With PET-OMAD-S (machine-learned potential), we obtain for ordered Cd₀.₆Hg₀.₄Te (space group I4̄m2) a formation energy of -0.28 eV/atom.
With WC, we obtain for Li₆AsO₅I (space group F4̄3m) a formation energy of -1.93 eV/atom.
With PET-OMAD-S (machine-learned potential), we obtain for HfPtPdAg (space group I-4m2) a formation energy of -0.71 eV/atom.
With DFT (r2SCAN), we obtain for PtSn₂S₃Se₃ (space group Cm) (remark: doubtful: it includes the strain energy of another functional's geometry) a formation energy of -0.47 eV/atom.
With DFT (r2SCAN), we obtain for AlGa₂IrSc₃Ge₂ (space group Amm2) a formation energy of -0.90 eV/atom.
With SevenNet-l3i5 (machine-learned potential), we obtain for RbCsHg2As2 (space group P-3m1) a formation energy of -0.37 eV/atom.
Calculations on Nb₃SeO₈ (space group C2/m) with DFT (r2SCAN) (remark: doubtful: it includes the strain energy of another functional's geometry) yield a formation energy of -1.93 eV/atom.
Calculations on BaSrPdPtH8 (space group Cm) with optB88-vdW yield a formation energy of -0.50 eV/atom.